DFT results

crystal; space group; method; volume [Å³ per atom]
hexagonal In2Ta4N3; #187; HSEsol; 13.7
orthorhombic Tl2U2O7; #74; r2SCAN; 17.6